rev-vdW-DF2 run on bare Ir(111), band of the antisymmetric deformation of CH3 bonded to N (mixed with the umbrella of CH3 bonded to N; the higher in wavenumber of 2 such; 16 modes per cell) at the reacting site after the step Ti(NMe2)4 → Ti(NMe2)3* + NMe2*, 1.0 nm² cell (remark: such values missed their lab check in r2SCAN+rVV10; the product may have lower forms) finished: ω_harm (intensity-weighted mean) = 1429 1/cm
B3LYP-D4/C-PCM with no outer waters run on [Ru(C2H4NO2)3]⁰(aq), octahedral, doublet, ligand bound by 3 amine N and 3 carboxyl O; ligand, in any protonation state: glycinate finished: d(N–H) of the most positively charged hydrogen = 1.024 Å, zero-point vibrational energy (ZPVE) = 562.5 kJ/mol, ruthenium coordination number (CN) = 6
HSE run on near-interfacial oxygen vacancy in the Al2O3/Al0.25Ga0.75N(0001) system, Al0.25Ga0.75N(0001)/a-Al2O3, Ga face, interface 1, 3.1 Å into a-Al2O3, site coordinated by 3 Al (remark: one site in one model; shallow levels aren't counted; a lower structure may be missing) finished: thermodynamically stable charge state for EF at the Al0.25Ga0.75N valence band maximum = 2 e, stable charge state at the CBM of Al0.25Ga0.75N = 0.00 e
r2SCAN ΔSCF on r2SCAN+rVV10 geometries run on Ru(0001), with a full layer of H in fcc hollows, C atom (in C16H40N4Ta, which has no bond to the surface; bonded to 3 H and C; one of 9 alike) of reacted Ta(NtBu)(NEt2)3 (turned into C16H40N4Ta (with H from the slab, with no bond to the surface)), coverage 0.63 per nm² (remark: not checked against measurements; other products may be lower) finished: initial-state part of the C 1s shift (relative to C bonded to 3 H and C in gaseous Ta(NtBu)(NEt2)3, a mean over 9 such atoms, after adding the adsorbate-free surface's work function) = 1.94 eV